With r²SCAN, we obtain for an Au_i center in bixbyite lanthana a closest gold–oxygen distance, charge state +3 of 2.06 Å and a closest gold–oxygen distance, charge state +1 of 2.00 Å.
With HSE, we obtain for an Au_Nb center in B-niobium(V) oxide in No. 15 a closest gold–oxygen distance, charge state 0 of 1.95 Å, an off-center displacement of Au (charge state 0) of 0.23 Å, a closest gold–oxygen distance, charge state -2 of 1.96 Å, an off-center displacement of Au (charge state -2) of 0.19 Å, a closest gold–oxygen distance, charge state -3 of 2.07 Å and an off-center displacement of Au (charge state -3) of 0.12 Å.
Calculations on an Au_i center in polar orthorhombic zirconium dioxide with r²SCAN (remark: this charge state isn't settled) yield a closest gold–oxygen distance, charge state -4 of 2.42 Å and a closest gold–oxygen distance, charge state -5 of 2.46 Å.
Calculations on an Au_W center in monoclinic tungsten(VI) oxide in No. 14 with DD-RSH-CAM (remark: this charge state isn't settled) yield a closest gold–oxygen distance, charge state +1 of 1.92 Å, an off-center displacement of Au (charge state +1) of 0.69 Å, a closest gold–oxygen distance, charge state 0 of 1.90 Å, an off-center displacement of Au (charge state 0) of 0.70 Å, a closest gold–oxygen distance, charge state -3 of 1.93 Å and an off-center displacement of Au (charge state -3) of 0.31 Å.
With DD-RSH-CAM, we obtain for interstitial Au in HfZrO4 in P-1 (an ordered alloy) a closest gold–oxygen distance, charge state +3 of 1.95 Å, a closest gold–oxygen distance, charge state +1 of 2.06 Å and a closest gold–oxygen distance, charge state -1 of 2.19 Å.